Simulation summary

Calculations on the (100) surface of Cd3Zn2S5 (Imm2) (7.9 Å film) with DFT (r2SCAN) yield an electron affinity of 3.92 eV. Calculations on a (100) slab of zircon-type VLuO4 (3.5-Å-thick slab) with DFT-PBEsol yield an electron affinity of 3.84 eV. With hybrid DFT (HSE06), we obtain for a (100) slab of BaI4 (P-1) (17.2-Å-thick slab) an electron affinity of 4.25 eV. Calculations on a (10-10) slab of Cd6SSe5 (P31m) (6.4-Å-thick slab) with DFT (r2SCAN) yield an electron affinity of 3.93 eV. Calculations on a (010) slab of CaSr5O6 (C2/m) (5.4-Å-thick slab) with HSE12 yield an electron affinity of 1.25 eV. With rSCAN, we obtain for a (111) slab of CaF2-type UN2 (12.1-Å-thick slab) an electron affinity of 4.72 eV. With DFT-PBEsol, we obtain for a (11-20) slab of TaLa2LiO6 (R-3) (5.7-Å-thick slab) an electron affinity of 2.18 eV. With MGGAC, we obtain for the (010) surface of NaO (Immm) (12.1 Å film) an electron affinity of 1.81 eV. Calculations on a (101) slab of Ta2La3N6 (I4/mmm) (7.9-Å-thick slab) with hybrid DFT (HSE06) yield an electron affinity of 2.11 eV. Calculations on a (11-20) slab of HgNaRbF6 (P312) (8.8-Å-thick slab) with PBEsol+D3(BJ) yield an electron affinity of 7.45 eV. With DFT (r2SCAN), we obtain for the (110) surface of Cs2TlMnCl6 (Fm-3m) (7.5 Å film) an electron affinity of 5.55 eV. Calculations on a (11-20) slab of SnCdPb3S5 (R3m) (8.2-Å-thick slab) with hybrid DFT (HSE06) yield an electron affinity of 2.98 eV. With MS1, we obtain for a free-standing 2D crystal of SnTiHfS6 (R3) (number of layers: 1) (remark: doubtful) an electron affinity of 5.83 eV. With HSEsol, we obtain for a free-standing 2D crystal of SnCu2Cl6 (R-3) (number of layers: 1) an electron affinity of 4.62 eV. With DFT (r2SCAN), we obtain for a (100) slab of Al2SrTe4 (I422) (8.2-Å-thick slab) an electron affinity of 3.42 eV. Calculations on a (100) slab of RuSr2LiO6 (I4/m) (5.4-Å-thick slab) with hybrid DFT (HSE06) yield an electron affinity of 4.18 eV. Calculations on a (100) slab of CdK2SiTe4 (I-42m) (12.7-Å-thick slab) with revTPSS yield an electron affinity of 3.79 eV. Calculations on Nb substituting for Zr in a sheet of Hf2ZrS4Se2 (1 in 4) with HISS yield an electron affinity of 5.12 eV. Calculations on a free-standing 2D crystal of Ga2SeS with hybrid DFT (HSE06) yield an electron affinity of 3.39 eV. Calculations on the (100) surface of BaMnAs2O8 (C2/m) (8.1 Å film) with hybrid DFT (HSE06) (remark: not the ground state) yield an electron affinity of 5.34 eV. With WC, we obtain for a (010) slab of PbS (P2_1/m) (4.0-Å-thick slab) an electron affinity of 3.10 eV. As measured, PbS (Fm-3m) has an electron affinity of 4.6 eV (300 K). Calculations on a (001) slab of PbTe2 (Pnnm) (9.5-Å-thick slab) with rev-vdW-DF2 yield an electron affinity of 4.03 eV. Calculations on a (11-20) slab of Zn2YbAs2 (P-3m1) (8.3-Å-thick slab) with DFT (r2SCAN) yield an electron affinity of 3.14 eV. With hybrid DFT (HSE06), we obtain for a (100) slab of GaInTe3 (C2) (12.8-Å-thick slab) an electron affinity of 4.37 eV.